Within r²SCAN+rVV10, averaged at 300 K, LiAgBr2 (I-42d) is found to have an average effective mass of holes of 2.67 m₀. monoclinic LiCrSnSe$_4$ (P2/m, no. 10) was studied in r²SCAN+rVV10, averaged at 300 K, where its average effective mass of holes equals 1.04 m₀.